Calculated properties

Crystal & Symmetry & System & Functional & Remark & Result \\
\hline
Cs$_{2}$K$_{2}$PdTe$_{2}$Cl$_{2}$ & Pbam & - & DD-r²SCANH with spin-orbit coupling & - & excess of the least direct gap over the band gap by DD-r2SCANH 0.72 eV \\
ThNi$_{2}$Ir$_{3}$ & P6/mmm & - & r2SCAN meta-GGA & - & bulk modulus 240 GPa \\
NaBeAlTe$_{3}$ & Cc & - & r²SCAN+rVV10 & - & bulk modulus 38 GPa \\
ScHfCo$_{2}$Si$_{2}$ & Pmn2$_{1}$ & - & r2SCAN meta-GGA & - & volume 14.5 Å³/atom \\
Ca3HfSi2O9 & P21/c & - & r2SCAN meta-GGA & - & formation energy -3.42 eV/atom \\
Ti$_{2}$V$_{2}$Mn$_{3}$Co & R$\bar{3}$m & (11$\bar{2}$0) slab & r2SCAN meta-GGA & - & surface energy 2.10 J/m2 \\
Nowotny–Juza lithium zinc nitride & - & N vacancy & a hydrogen-like model (on r²SCAN's band mass) & a hydrogen-like estimate & defect's donor level by HSE06, below the conduction-band bottom 0.01 eV \\
BaCu$_{2}$SnSeS$_{3}$ & Ama2 & - & r2SCAN meta-GGA & - & magnetic moment 0.00 μB/atom \\